Calculated properties

Crystal & Case & Functional & Remark & Surface work function prior to functionalisation [eV] \\
\hline
bare (100)-oriented copper surface & ordered monolayer of the alkyne C8H6 (R-C≡CH → RCC* + ½ H2, R = phenyl), areal density 4.51 nm⁻², 2-molecule supercell & optB88-vdW on rev-vdW-DF2 geometries & not checked against measurements; noisy by about 0.05 eV & 4.83 \\
unmodified RuO$_2$ (110) surface & ordered monolayer of the sulfonic acid C6H6O3S (R-SO3H → RSO3* + H*, R = phenyl, H* on a surface anion), areal density 5.1 nm⁻², 2-molecule supercell & BEEF-vdW on rev-vdW-DF2 geometries & not checked against measurements; r2SCAN+rVV10's magnetism here may be an artefact & 5.78 \\
bare (111)-oriented palladium surface & ordered monolayer of the phosphonic acid C6H7O3P (R-PO(OH)2 → RPO3H* + ½ H2, R = phenyl), areal density 5.09 nm⁻², 2-molecule supercell & optB88-vdW on rev-vdW-DF2 geometries & not checked against measurements; r2SCAN+rVV10's magnetism here may be an artefact; noisy by about 0.05 eV & 5.59 \\
bare (111)-oriented iridium surface & ordered monolayer of the phosphonic acid C12H24F3O3P (R-PO(OH)2 → RPO3H* + ½ H2, R = 12,12,12-trifluorododecyl), areal density 4.49 nm⁻², 2-molecule supercell & optB88-vdW on rev-vdW-DF2 geometries & not checked against measurements; noisy by about 0.05 eV & 5.77 \\
bare (111)-oriented aluminum surface & ordered monolayer of the amine C6H7N (R-NH2 → RNH2*, R = phenyl), areal density 4.84 nm⁻², 2-molecule supercell & r2SCAN+rVV10 on rev-vdW-DF2 geometries & not checked against measurements & 4.16 \\
bare Ti(0001) & ordered monolayer of the carboxylic acid C9H18O2 (R-COOH → RCOO* + ½ H2, R = octyl), 4.49 molecules per nm², 1 per cell & r2SCAN+rVV10 on rev-vdW-DF2 geometries & not checked against measurements; r2SCAN+rVV10's magnetism here may be an artefact & 4.62 \\
bare (111)-oriented gold surface & ordered monolayer of the amine C4H11N (R-NH2 → RNH2*, R = butyl), areal density 3.92 nm⁻², 2-molecule supercell & BEEF-vdW on rev-vdW-DF2 geometries & not checked against measurements; without the herringbone reconstruction & 5.39 \\
bare (10$\bar{1}$0)-oriented ruthenium surface & ordered monolayer of the carboxylic acid C5H10O2 (R-COOH → RCOO* + ½ H2, R = butyl), areal density 4.36 nm⁻², 1-molecule supercell & optB88-vdW on rev-vdW-DF2 geometries & not checked against measurements; noisy by about 0.05 eV & 5.05 \\